DFT results

Crystal & Symmetry & System & Functional & Remark & Surface energy γ [J/m^2] \\
\hline
CoMn & #187 & (11-20) surface plane, slab thickness = 4.9 Å & r2SCAN & doubtful & 3.61 \\
B2 AlNi & #221 & (1 1 0) surface plane, slab thickness = 10.1 Å & PBEsol & - & 1.83 \\